DFT results

LDA run on Ga3Al2PAs4 (No. 8), (010) surface, 6.0 Å thick film (remark: doubtful: it includes the strain energy of another functional's geometry) finished: E_surf = 0.92 J/m²
PET-OMAD-S (machine-learned potential) run on Zr2B (No. 160), (11-20) surface, 4.8 Å thick film (remark: doubtful: the cells may differ in a second way, such as a distortion that only some of them made, so their differences needn't come from the stated change) finished: E_surf = 2.01 J/m²
vdW-DF3-opt2 run on CaZn2Si2 (No. 139), (100) surface, 6.3 Å thick film (remark: doubtful: it includes the strain energy of another functional's geometry) finished: E_surf = 1.04 J/m²
CHGNet 0.3.0 (machine-learned potential) run on WCo (No. 166), (11-20) surface, 5.4 Å thick film finished: E_surf = 2.18 J/m²
SevenNet-l3i5 (machine-learned potential) run on AcHO2 (No. 4), (100) surface, 4.2 Å thick film (remark: doubtful) finished: E_surf = 0.45 J/m²
optB88-vdW run on Pd2Ge3 (No. 62), (001) surface, 6.3 Å thick film (remark: doubtful: it includes the strain energy of another functional's geometry) finished: E_surf = 1.06 J/m²
GGA-PBEsol run on LaCu2GaGe (No. 129), (100) surface, 4.2 Å thick film finished: E_surf = 1.41 J/m²
HSE run on FrVTe2 (No. 15), (100) surface, 11.3 Å thick film (remark: doubtful: it includes the strain energy of another functional's geometry) finished: E_surf = 0.14 J/m²
HSE run on Sc2ZrPd (No. 123), (110) surface, 11.6 Å thick film (remark: doubtful: it includes the strain energy of another functional's geometry) finished: E_surf = 1.31 J/m²
WC run on RuIr (No. 164), (10-10) surface, 4.7 Å thick film (remark: doubtful: it includes the strain energy of another functional's geometry) finished: E_surf = 2.96 J/m²
HSE run on VNi2Al (No. 225), (110) surface, 4.1 Å thick film (remark: doubtful: it includes the strain energy of another functional's geometry) finished: E_surf = 2.06 J/m²
HSE run on BaMnAs2O8 (C2/m), (110) surface, 8.9 Å film (remark: not the ground state) finished: E_surf = 0.87 J/m²
rVV10 run on TaIrZn2 (F-43m), (110) surface, 6.5 Å film (remark: doubtful: it includes the strain energy of another functional's geometry) finished: E_surf = 1.80 J/m²
r²SCAN run on TaNb2Ge6 (No. 21), (001) surface, 6.7 Å thick film finished: E_surf = 1.89 J/m²
SevenNet-l3i5 (machine-learned potential) run on Sc4CS3 (No. 139), (100) surface, 10.1 Å thick film finished: E_surf = 0.50 J/m²
optB88-vdW run on Ti2N2S (No. 36), (010) surface, 8.9 Å thick film (remark: doubtful: it includes the strain energy of another functional's geometry) finished: E_surf = 1.37 J/m²